Relaxed structures from a DFT study of interstitial H near the interface of h-BN on monolayer WSe2

They can include metastable forms and reference structures, such as a clean host or a free molecule. Learned potentials proposed many of the starting structures, and made any amorphous part.

A periodic cell (B168HN168Se64W32, charge +1), relaxed in HSE06+D3(BJ):
433
Lattice="13.1978 11.4296 0 -13.1978 11.4296 0 0 0 16.7688" pbc="T T T"
Se -0.785 3.363 1.594
Se 2.515 3.36 1.593
Se -5.732 6.22 1.596
Se -2.436 6.217 1.594
Se 0.866 6.217 1.596
Se 4.165 6.219 1.597
Se -7.384 9.076 1.593
Se -4.085 9.079 1.594
Se -0.786 9.073 1.597
Se 2.513 9.076 1.602
Se 5.817 9.071 1.601
Se 9.116 9.078 1.596
Se -12.332 11.934 1.593
Se -9.031 11.934 1.594
Se -5.734 11.933 1.593
Se -2.434 11.932 1.596
Se 0.862 11.932 1.601
Se 7.467 11.932 1.601
Se 10.768 11.933 1.596
Se -7.383 14.794 1.593
Se -4.082 14.789 1.594
Se -0.782 14.792 1.598
Se 2.515 14.792 1.602
Se 5.816 14.796 1.602
Se 9.112 14.789 1.598
Se -5.729 17.646 1.596
Se -2.432 17.647 1.594
Se 0.868 17.649 1.597
Se 4.164 17.649 1.597
Se -0.783 20.505 1.594
Se 2.516 20.51 1.593
Se 4.166 11.933 1.653
W -2.432 2.408 3.243
W 0.865 2.409 3.242
W -4.084 5.266 3.244
W -0.786 5.266 3.243
W 2.515 5.264 3.243
W 5.817 5.266 3.243
W -9.033 8.126 3.243
W -5.734 8.126 3.243
W -2.437 8.122 3.243
W 0.865 8.121 3.246
W 4.165 8.124 3.249
W 7.467 8.121 3.245
W -10.682 10.983 3.242
W -7.382 10.98 3.242
W -4.085 10.982 3.242
W -0.786 10.979 3.246
W 9.118 10.982 3.245
W 12.417 10.98 3.242
W -9.032 13.84 3.242
W -5.734 13.838 3.242
W -2.433 13.838 3.244
W 0.866 13.838 3.25
W 7.463 13.837 3.249
W -4.08 16.693 3.243
W -0.783 16.698 3.244
W 2.515 16.697 3.246
W 5.816 16.699 3.246
W -2.432 19.552 3.243
W 0.867 19.555 3.243
W 2.5 10.973 3.258
W 5.832 10.97 3.257
W 4.166 13.857 3.259
Se -0.784 3.363 4.892
Se 2.515 3.359 4.891
Se -5.731 6.222 4.892
Se -2.435 6.218 4.893
Se 0.865 6.214 4.892
Se 4.165 6.214 4.893
Se -7.383 9.077 4.891
Se -4.085 9.079 4.891
Se -0.788 9.072 4.893
Se 2.511 9.07 4.901
Se 5.819 9.066 4.901
Se 9.118 9.077 4.893
Se -12.331 11.933 4.891
Se -9.031 11.934 4.889
Se -5.735 11.933 4.891
Se -2.436 11.932 4.892
Se 0.856 11.933 4.902
Se 4.168 11.932 4.894
Se 7.473 11.932 4.902
Se 10.77 11.933 4.892
Se -7.383 14.793 4.891
Se -4.084 14.789 4.891
Se -0.787 14.795 4.894
Se 2.51 14.797 4.902
Se 5.82 14.801 4.902
Se 9.117 14.791 4.893
Se -5.729 17.644 4.891
Se -2.433 17.647 4.893
Se 0.866 17.652 4.892
Se 4.165 17.652 4.894
Se -0.783 20.505 4.892
Se 2.516 20.511 4.891
B 0.29 1.167 8.281
B -2.066 1.983 8.298
N -0.652 2.255 8.286
B 2.176 2.8 8.28
N -3.008 3.072 8.287
B -0.182 3.616 8.279
N 1.232 3.889 8.279
B -2.538 4.433 8.279
B 4.061 4.433 8.278
N -1.124 4.706 8.277
B -4.896 5.25 8.293
B 1.703 5.249 8.292
N -3.482 5.521 8.28
N 3.117 5.521 8.281
B -0.652 6.066 8.292
B 5.947 6.066 8.293
N -5.838 6.338 8.315
N 0.761 6.338 8.315
B -3.009 6.882 8.281
B 3.59 6.881 8.285
N -8.194 7.155 8.284
N -1.595 7.155 8.283
N 5.004 7.155 8.286
B -5.366 7.698 8.297
B 1.233 7.698 8.3
B 7.832 7.697 8.299
N -3.952 7.97 8.286
N 2.647 7.97 8.292
B -7.723 8.516 8.281
B -1.124 8.515 8.282
B 5.476 8.515 8.286
N -6.308 8.787 8.285
N 0.291 8.787 8.289
N 6.89 8.787 8.29
B -10.08 9.331 8.279
B -3.481 9.331 8.279
B 3.118 9.331 8.286
B 9.717 9.331 8.28
N -8.666 9.604 8.279
N -2.067 9.604 8.28
N 4.532 9.604 8.288
B -5.838 10.148 8.277
B 0.761 10.148 8.284
B 7.361 10.147 8.284
N -11.022 10.421 8.277
N -4.424 10.421 8.277
N 2.175 10.421 8.286
N 8.774 10.42 8.281
B -8.195 10.965 8.291
B -1.597 10.964 8.294
B 5.003 10.964 8.3
B 11.602 10.964 8.292
N -6.781 11.236 8.279
N -0.182 11.236 8.286
N 6.417 11.236 8.288
B -10.551 11.781 8.291
B -3.952 11.781 8.292
B 2.647 11.781 8.3
B 9.246 11.781 8.295
N -9.137 12.053 8.313
N -2.538 12.053 8.315
N 4.061 12.053 8.325
N 10.659 12.053 8.315
B -6.309 12.597 8.28
B 0.29 12.597 8.287
B 6.889 12.597 8.288
N -11.493 12.87 8.281
N -4.894 12.87 8.281
N 1.705 12.87 8.291
N 8.303 12.87 8.287
B -8.665 13.413 8.296
B -2.067 13.413 8.299
B 4.533 13.413 8.306
N -7.251 13.684 8.285
N -0.652 13.684 8.29
N 5.946 13.684 8.295
B -4.423 14.23 8.28
B 2.176 14.23 8.288
B 8.775 14.23 8.284
N -9.607 14.502 8.285
N -3.008 14.502 8.285
N 3.591 14.502 8.294
B -6.781 15.046 8.278
B -0.182 15.046 8.282
B 6.417 15.046 8.285
N -5.367 15.318 8.278
N 1.232 15.318 8.285
N 7.831 15.319 8.283
B -2.538 15.862 8.279
B 4.061 15.863 8.284
N -7.723 16.135 8.277
N -1.124 16.135 8.279
N 5.475 16.135 8.283
B -4.895 16.679 8.291
B 1.703 16.679 8.295
N -3.481 16.95 8.28
N 3.118 16.951 8.284
B -0.652 17.496 8.293
B 5.947 17.496 8.294
N -5.838 17.768 8.315
N 0.761 17.768 8.315
B -3.009 18.311 8.281
B 3.59 18.312 8.283
N -1.595 18.584 8.282
B 1.233 19.128 8.297
N -3.952 19.399 8.287
N 2.647 19.399 8.287
B -1.123 19.945 8.28
N 0.291 20.216 8.285
N -2.067 21.033 8.279
B 0.762 21.577 8.278
N -0.182 22.665 8.279
N 0.291 1.167 11.621
N -2.066 1.983 11.621
B -0.651 2.255 11.62
N 2.176 2.799 11.622
B -3.007 3.072 11.619
N -0.18 3.616 11.621
B 1.234 3.887 11.62
N -2.537 4.432 11.62
N 4.061 4.432 11.62
B -1.123 4.704 11.619
N -4.894 5.248 11.62
N 1.705 5.248 11.621
B -3.479 5.521 11.618
B 3.119 5.519 11.619
N -0.652 6.065 11.62
N 5.947 6.065 11.62
B -5.836 6.338 11.618
B 0.762 6.336 11.619
N -3.008 6.881 11.619
N 3.59 6.881 11.622
B -8.194 7.154 11.619
B -1.595 7.153 11.618
B 5.004 7.152 11.62
N -5.365 7.698 11.619
N 1.234 7.698 11.622
N 7.832 7.698 11.62
B -3.951 7.97 11.618
B 2.647 7.968 11.622
N -7.722 8.514 11.62
N -1.123 8.514 11.62
N 5.475 8.514 11.627
B -6.308 8.786 11.619
B 0.29 8.785 11.62
B 6.89 8.786 11.621
N -10.079 9.331 11.621
N -3.48 9.33 11.619
N 3.119 9.331 11.633
N 9.718 9.331 11.619
B -8.665 9.603 11.62
B -2.066 9.602 11.618
B 4.533 9.601 11.63
N -5.837 10.147 11.62
N 0.762 10.147 11.627
N 7.361 10.148 11.627
B -11.021 10.419 11.62
B -4.423 10.419 11.619
B 2.175 10.417 11.631
B 8.777 10.419 11.62
N -8.193 10.963 11.621
N -1.594 10.963 11.621
N 5.004 10.964 11.648
N 11.603 10.964 11.62
B -6.78 11.235 11.62
B -0.182 11.235 11.622
B 6.42 11.236 11.63
N -10.55 11.78 11.622
N -3.951 11.78 11.62
N 2.648 11.78 11.648
N 9.246 11.78 11.622
B -9.136 12.052 11.621
B -2.538 12.052 11.618
B 4.061 12.052 11.634
B 10.662 12.052 11.619
N -6.308 12.596 11.621
N 0.291 12.597 11.628
N 6.89 12.596 11.633
B -11.493 12.868 11.621
B -4.895 12.868 11.619
B 1.703 12.87 11.631
B 8.306 12.869 11.622
N -8.665 13.413 11.622
N -2.066 13.413 11.62
N 4.533 13.412 11.648
B -7.251 13.684 11.62
B -0.654 13.686 11.62
B 5.949 13.686 11.631
N -4.423 14.229 11.62
N 2.176 14.229 11.634
N 8.775 14.229 11.622
B -9.607 14.5 11.62
B -3.01 14.502 11.618
B 3.589 14.503 11.631
N -6.78 15.046 11.62
N -0.181 15.046 11.622
N 6.418 15.045 11.628
B -5.366 15.318 11.618
B 1.232 15.32 11.622
B 7.834 15.318 11.62
N -2.538 15.862 11.62
N 4.061 15.862 11.628
B -7.722 16.133 11.619
B -1.124 16.135 11.619
B 5.476 16.135 11.622
N -4.894 16.679 11.619
N 1.704 16.679 11.623
B -3.481 16.951 11.618
B 3.118 16.952 11.621
N -0.652 17.495 11.62
N 5.947 17.494 11.621
B -5.837 17.766 11.618
B 0.761 17.768 11.619
N -3.009 18.312 11.619
N 3.59 18.311 11.62
B -1.595 18.584 11.618
N 1.233 19.128 11.62
B -3.951 19.4 11.617
B 2.647 19.401 11.619
N -1.124 19.944 11.62
B 0.291 20.217 11.619
B -2.065 21.033 11.618
N 0.762 21.577 11.621
B -0.18 22.665 11.62
B -2.064 1.982 14.945
B -4.892 5.254 14.943
B 5.952 6.058 14.943
N -5.836 6.339 14.925
N 0.762 6.338 14.928
N 5.007 7.15 14.943
B -5.365 7.7 14.945
B 1.23 7.694 14.936
B 7.841 7.688 14.934
N 2.649 7.97 14.945
B 5.487 8.497 14.936
N 0.289 8.784 14.942
N 6.895 8.781 14.934
N 4.537 9.597 14.945
B 0.745 10.14 14.941
B 7.377 10.133 14.937
N 8.779 10.416 14.947
B -1.604 10.961 14.94
N -0.185 11.233 14.942
N 6.423 11.229 14.944
B 9.252 11.777 14.94
N -9.137 12.053 14.934
N -2.54 12.051 14.925
N 10.66 12.051 14.927
B 0.274 12.594 14.939
B 6.901 12.596 14.95
N 1.701 12.867 14.947
N 8.303 12.867 14.949
B -8.665 13.412 14.95
B -2.072 13.41 14.939
N -0.654 13.682 14.942
N 5.95 13.687 14.942
N 3.594 14.505 14.944
B 6.427 15.061 14.941
N 7.834 15.32 14.948
B 4.066 15.879 14.941
N 5.478 16.138 14.944
B 1.705 16.681 14.942
N 3.12 16.952 14.947
B 5.95 17.504 14.94
N -5.834 17.763 14.924
N 0.765 17.765 14.927
B 1.236 19.127 14.946
B 0.291 1.166 14.965
N -0.653 2.254 14.96
B 2.176 2.8 14.966
N -3.009 3.071 14.955
B -0.181 3.615 14.967
N 1.232 3.889 14.967
B -2.537 4.433 14.963
B 4.062 4.43 14.964
N -1.124 4.705 14.967
B 1.704 5.248 14.951
N -3.481 5.521 14.961
N 3.119 5.521 14.96
B -0.653 6.065 14.95
B -3.01 6.882 14.961
B 3.592 6.876 14.951
N -8.192 7.156 14.955
N -1.595 7.154 14.959
N -3.952 7.969 14.957
B -7.722 8.519 14.962
B -1.129 8.512 14.954
N -6.307 8.787 14.96
B -10.079 9.333 14.966
B -3.484 9.33 14.963
B 3.116 9.32 14.952
B 9.725 9.324 14.955
N -8.666 9.604 14.967
N -2.069 9.602 14.958
B -5.838 10.148 14.967
N -11.022 10.42 14.969
N -4.424 10.419 14.967
N 2.172 10.417 14.95
B 5.046 10.914 14.974
B -8.195 10.965 14.955
B 11.605 10.961 14.951
N -6.781 11.235 14.967
B -10.55 11.781 14.955
B -3.955 11.779 14.952
B 2.587 11.767 14.98
B -6.309 12.595 14.966
N -11.493 12.87 14.966
N -4.895 12.868 14.964
B 4.555 13.47 14.975
N -7.251 13.683 14.961
B -4.424 14.227 14.964
B 2.172 14.235 14.954
B 8.779 14.232 14.952
N -9.607 14.501 14.961
N -3.008 14.499 14.957
B -6.779 15.042 14.966
B -0.183 15.044 14.955
N -5.365 15.315 14.966
N 1.236 15.314 14.954
B -2.536 15.858 14.964
N -7.721 16.132 14.964
N -1.121 16.131 14.963
B -4.892 16.673 14.951
N -3.478 16.946 14.963
B -0.649 17.493 14.95
B -3.004 18.306 14.96
B 3.592 18.317 14.954
N -1.591 18.58 14.962
N -3.947 19.394 14.95
N 2.649 19.4 14.956
B -1.119 19.941 14.963
N 0.294 20.214 14.96
N -2.064 21.03 14.962
B 0.763 21.576 14.968
N -0.181 22.664 14.966
N 4.063 12.051 15.206
H 4.074 12.041 16.267

A periodic cell (B168HN168Se64W32, net moment 1 μB), relaxed in HSE06+D3(BJ):
433
Lattice="13.1978 11.4296 0 -13.1978 11.4296 0 0 0 16.7688" pbc="T T T"
H 5.466 9.925 0.489
Se 6.508 9.327 1.468
Se -3.305 3.565 1.589
Se -0.006 3.557 1.589
Se 3.293 3.56 1.589
Se -4.952 6.42 1.591
Se -1.654 6.416 1.591
Se 1.643 6.418 1.585
Se 4.95 6.403 1.579
Se -9.904 9.274 1.597
Se -6.606 9.279 1.595
Se -3.307 9.275 1.594
Se -0.014 9.279 1.592
Se 3.27 9.275 1.585
Se 9.884 9.258 1.617
Se -11.551 12.127 1.594
Se -8.249 12.133 1.592
Se -4.95 12.132 1.596
Se -1.652 12.134 1.596
Se 1.642 12.134 1.59
Se 8.259 12.134 1.58
Se 11.546 12.127 1.595
Se 4.934 12.155 1.585
Se -6.599 14.991 1.597
Se -3.303 14.996 1.602
Se -0.006 14.991 1.601
Se 3.288 14.999 1.596
Se 6.59 14.994 1.589
Se -1.651 17.845 1.614
Se 1.647 17.849 1.6
Se 4.945 17.847 1.596
Se -4.941 17.863 1.616
Se -0.007 20.704 1.602
W -1.655 2.609 3.237
W 1.644 2.607 3.238
W -3.304 5.466 3.239
W -0.003 5.463 3.237
W 3.295 5.468 3.232
W -8.252 8.323 3.244
W -4.955 8.324 3.242
W -1.657 8.321 3.241
W 1.635 8.32 3.239
W 4.939 8.324 3.209
W -9.898 11.181 3.243
W -6.602 11.182 3.243
W -3.301 11.178 3.244
W -0.003 11.18 3.242
W 3.294 11.18 3.233
W 6.59 11.184 3.209
W 9.891 11.176 3.242
W -8.254 14.038 3.239
W -4.951 14.036 3.247
W -1.654 14.036 3.248
W 1.645 14.035 3.245
W 4.941 14.046 3.242
W 8.241 14.036 3.233
W -6.6 16.9 3.242
W 3.296 16.898 3.247
W 6.598 16.895 3.241
W 1.647 19.754 3.249
W -0.001 22.609 3.245
W 8.291 8.296 3.319
W -3.3 16.888 3.261
W 0.002 16.893 3.254
W -1.646 19.754 3.261
Se -3.308 3.561 4.884
Se -0.007 3.559 4.886
Se 3.293 3.568 4.883
Se -4.95 6.418 4.89
Se -1.652 6.412 4.887
Se 1.649 6.416 4.885
Se 4.943 6.425 4.875
Se -9.899 9.277 4.893
Se -6.604 9.279 4.891
Se -3.306 9.272 4.891
Se -0.008 9.276 4.89
Se 3.3 9.269 4.875
Se 6.588 9.28 4.861
Se 9.922 9.287 4.928
Se -11.548 12.134 4.89
Se -8.25 12.136 4.891
Se -4.952 12.129 4.893
Se -1.649 12.128 4.894
Se 1.651 12.126 4.89
Se 4.954 12.127 4.878
Se 8.235 12.127 4.875
Se 11.544 12.136 4.888
Se -6.608 14.991 4.888
Se -3.302 14.982 4.901
Se -0.002 14.984 4.897
Se 3.294 14.993 4.894
Se 6.596 14.988 4.888
Se -4.947 17.816 4.929
Se -1.646 17.842 4.905
Se 1.653 17.85 4.899
Se 4.95 17.846 4.892
Se 0.006 20.713 4.901
B 0.193 1.103 8.284
B -2.164 1.918 8.29
N -0.75 2.191 8.277
B 2.079 2.735 8.298
N -3.106 3.006 8.301
B -0.278 3.552 8.275
N 1.137 3.824 8.282
B -2.635 4.367 8.281
B 3.964 4.367 8.279
N -1.221 4.64 8.274
B -4.992 5.185 8.279
B 1.607 5.185 8.276
N -3.577 5.456 8.27
N 3.022 5.457 8.267
B -0.75 6.001 8.287
B 5.849 6.001 8.288
N -5.935 6.273 8.29
N 0.664 6.273 8.285
B -3.106 6.818 8.281
B 3.493 6.817 8.274
N -1.692 7.09 8.3
N 4.906 7.09 8.294
B -5.463 7.633 8.293
B 1.136 7.633 8.286
B 7.735 7.633 8.291
N -4.049 7.906 8.278
N 2.55 7.906 8.269
B -7.819 8.45 8.303
B -1.22 8.45 8.298
B 5.379 8.45 8.29
N -6.405 8.721 8.307
N 0.194 8.721 8.301
N 6.793 8.721 8.295
B -10.176 9.266 8.282
B -3.577 9.267 8.278
B 3.022 9.267 8.268
B 9.621 9.266 8.282
N -8.762 9.539 8.29
N -2.163 9.539 8.286
N 4.436 9.539 8.275
B -5.934 10.082 8.286
B 0.665 10.082 8.279
B 7.264 10.082 8.275
N -11.119 10.355 8.282
N -4.521 10.355 8.279
N 2.078 10.355 8.269
N 8.677 10.355 8.274
B -8.291 10.899 8.284
B -1.692 10.899 8.282
B 4.907 10.899 8.27
B 11.506 10.899 8.287
N -6.877 11.171 8.275
N -0.278 11.171 8.271
N 6.321 11.171 8.263
B -10.649 11.716 8.293
B -4.05 11.716 8.293
B 2.549 11.716 8.283
B 9.148 11.716 8.287
N -9.235 11.987 8.292
N -2.636 11.988 8.294
N 3.963 11.988 8.281
N 10.562 11.987 8.291
B -6.405 12.532 8.285
B 0.193 12.532 8.283
B 6.792 12.532 8.274
N -11.591 12.805 8.303
N -4.992 12.805 8.306
N 1.607 12.805 8.3
N 8.206 12.805 8.295
B -8.763 13.348 8.291
B -2.164 13.348 8.297
B 4.435 13.348 8.286
N -7.348 13.62 8.279
N -0.75 13.62 8.282
N 5.849 13.62 8.271
B -4.52 14.165 8.306
B 2.079 14.165 8.3
B 8.678 14.165 8.295
N -9.705 14.436 8.302
N -3.106 14.436 8.313
N 3.493 14.436 8.303
B -6.877 14.981 8.278
B -0.278 14.981 8.283
B 6.321 14.981 8.273
N -5.462 15.254 8.29
N 1.137 15.254 8.29
N 7.736 15.254 8.281
B -2.635 15.797 8.293
B 3.964 15.797 8.284
N -7.82 16.07 8.274
N -1.221 16.07 8.285
N 5.378 16.07 8.275
B -4.992 16.614 8.287
B 1.607 16.614 8.286
N -3.577 16.886 8.282
N 3.022 16.886 8.276
B -0.75 17.431 8.299
B 5.849 17.431 8.29
N -5.935 17.702 8.294
N 0.664 17.702 8.298
B -3.106 18.247 8.292
B 3.493 18.247 8.286
N -1.692 18.52 8.313
N 4.906 18.52 8.305
B 1.136 19.063 8.299
N -4.049 19.335 8.283
N 2.55 19.335 8.284
B -1.22 19.88 8.311
N 0.194 20.151 8.314
N -2.162 20.969 8.296
B 0.665 21.512 8.29
N -0.278 22.601 8.278
N 0.19 1.103 11.625
N -2.166 1.919 11.621
B -0.752 2.191 11.623
N 2.076 2.736 11.623
B -3.109 3.008 11.619
N -0.281 3.552 11.622
B 1.133 3.824 11.621
N -2.638 4.369 11.621
N 3.961 4.369 11.619
B -1.224 4.641 11.621
N -4.994 5.185 11.621
N 1.604 5.185 11.618
B -3.58 5.457 11.621
B 3.018 5.457 11.616
N -0.752 6.001 11.62
N 5.847 6.001 11.616
B -5.937 6.273 11.623
B 0.662 6.273 11.617
N -3.109 6.818 11.622
N 3.49 6.818 11.611
B -1.695 7.09 11.621
B 4.904 7.09 11.611
N -5.466 7.634 11.625
N 1.133 7.634 11.614
N 7.732 7.634 11.616
B -4.052 7.906 11.624
B 2.547 7.906 11.61
N -7.823 8.451 11.627
N -1.224 8.451 11.62
N 5.375 8.45 11.607
B -6.408 8.723 11.626
B 0.19 8.723 11.616
B 6.789 8.723 11.61
N -10.179 9.267 11.629
N -3.58 9.267 11.625
N 3.018 9.267 11.607
N 9.617 9.267 11.62
B -8.765 9.539 11.628
B -2.166 9.539 11.623
B 4.432 9.539 11.606
N -5.937 10.083 11.627
N 0.662 10.083 11.615
N 7.261 10.083 11.61
B -11.122 10.355 11.628
B -4.523 10.355 11.626
B 2.076 10.356 11.611
B 8.675 10.355 11.614
N -8.294 10.9 11.627
N -1.695 10.9 11.623
N 4.904 10.9 11.605
N 11.503 10.9 11.624
B -6.88 11.172 11.627
B -0.281 11.172 11.62
B 6.318 11.172 11.607
N -10.651 11.716 11.627
N -4.052 11.716 11.627
N 2.547 11.716 11.612
N 9.146 11.716 11.616
B -9.237 11.988 11.626
B -2.638 11.988 11.626
B 3.961 11.988 11.609
B 10.56 11.988 11.62
N -6.409 12.533 11.627
N 0.19 12.533 11.621
N 6.789 12.533 11.61
B -11.593 12.805 11.625
B -4.994 12.805 11.627
B 1.604 12.805 11.617
B 8.204 12.805 11.614
N -8.765 13.349 11.625
N -2.166 13.349 11.627
N 4.433 13.349 11.612
B -7.351 13.621 11.625
B -0.752 13.621 11.625
B 5.847 13.621 11.612
N -4.523 14.165 11.627
N 2.076 14.165 11.62
N 8.675 14.165 11.617
B -9.708 14.437 11.622
B -3.109 14.438 11.628
B 3.49 14.438 11.618
N -6.88 14.982 11.623
N -0.281 14.982 11.627
N 6.318 14.982 11.617
B -5.466 15.254 11.625
B 1.133 15.254 11.625
B 7.732 15.254 11.618
N -2.638 15.798 11.629
N 3.961 15.798 11.621
B -7.822 16.07 11.619
B -1.224 16.07 11.629
B 5.375 16.07 11.62
N -4.994 16.615 11.624
N 1.605 16.615 11.627
B -3.58 16.887 11.626
B 3.019 16.887 11.626
N -0.752 17.431 11.63
N 5.847 17.431 11.624
B -5.937 17.703 11.618
B 0.662 17.703 11.63
N -3.109 18.247 11.626
N 3.49 18.247 11.627
B -1.695 18.52 11.628
B 4.904 18.52 11.626
N 1.133 19.064 11.63
B -4.052 19.336 11.62
B 2.547 19.336 11.629
N -1.224 19.88 11.628
B 0.191 20.152 11.629
B -2.166 20.969 11.624
N 0.662 21.513 11.629
B -0.281 22.602 11.626
B 2.072 2.737 14.947
N -3.113 3.009 14.939
B 5.842 6.003 14.944
B 3.486 6.819 14.942
N -1.699 7.092 14.945
N 4.9 7.092 14.916
B 1.128 7.635 14.943
B 7.729 7.634 14.941
N 2.543 7.908 14.944
B -1.227 8.452 14.945
B 5.371 8.451 14.898
N -6.412 8.723 14.946
N 0.187 8.723 14.935
N 6.785 8.724 14.909
B 3.013 9.268 14.93
N 4.428 9.541 14.9
B 7.258 10.085 14.921
N 2.071 10.357 14.945
N 8.67 10.357 14.947
B 4.899 10.903 14.912
N 6.314 11.174 14.925
B 2.542 11.718 14.934
B 9.142 11.719 14.941
N 3.956 11.99 14.922
B 6.786 12.536 14.934
N -11.598 12.807 14.948
N 1.6 12.807 14.938
N 8.199 12.807 14.927
B 4.428 13.351 14.935
N 5.843 13.623 14.949
B 2.072 14.167 14.945
B 8.671 14.168 14.939
N -9.711 14.438 14.941
N 3.487 14.438 14.937
N 4.9 18.522 14.95
B 0.187 1.105 14.967
B -2.17 1.921 14.954
N -0.756 2.193 14.97
B -0.285 3.554 14.969
N 1.13 3.826 14.96
B -2.642 4.369 14.963
B 3.957 4.369 14.958
N -1.228 4.642 14.97
B -4.998 5.187 14.966
B 1.6 5.187 14.96
N -3.584 5.459 14.975
N 3.015 5.459 14.964
B -0.757 6.003 14.955
N -5.942 6.275 14.959
N 0.657 6.275 14.951
B -3.113 6.82 14.966
B -5.47 7.635 14.959
N -4.056 7.908 14.972
B -7.826 8.452 14.952
B -10.183 9.269 14.976
B -3.584 9.269 14.973
B 9.614 9.268 14.961
N -8.768 9.541 14.967
N -2.169 9.541 14.963
B -5.941 10.084 14.968
B 0.657 10.084 14.952
N -11.126 10.357 14.976
N -4.527 10.357 14.975
B -8.298 10.902 14.971
B -1.699 10.901 14.968
B 11.499 10.902 14.967
N -6.883 11.173 14.979
N -0.285 11.173 14.972
B -10.655 11.718 14.961
B -4.056 11.718 14.963
N -9.242 11.99 14.961
N -2.643 11.99 14.962
N 10.555 11.99 14.953
B -6.412 12.534 14.969
B 0.187 12.534 14.963
N -4.999 12.807 14.951
B -8.769 13.35 14.957
B -2.171 13.35 14.962
N -7.355 13.623 14.972
N -0.756 13.622 14.974
B -4.526 14.167 14.953
N -3.112 14.438 14.95
B -6.883 14.983 14.971
B -0.284 14.983 14.976
B 6.315 14.984 14.961
N -5.469 15.256 14.965
N 1.13 15.256 14.967
N 7.729 15.256 14.956
B -2.641 15.799 14.972
B 3.957 15.799 14.963
N -7.827 16.072 14.965
N -1.228 16.072 14.98
N 5.371 16.072 14.969
B -4.998 16.616 14.969
B 1.6 16.616 14.973
N -3.584 16.888 14.981
N 3.015 16.888 14.98
B -0.757 17.433 14.968
B 5.842 17.433 14.959
N -5.942 17.705 14.951
N 0.657 17.704 14.967
B -3.113 18.249 14.969
B 3.486 18.249 14.971
N -1.699 18.522 14.955
B 1.129 19.065 14.964
N -4.056 19.337 14.964
N 2.543 19.337 14.977
B -1.227 19.882 14.955
N 0.187 20.153 14.951
N -2.17 20.971 14.964
B 0.658 21.514 14.97
N -0.285 22.603 14.979
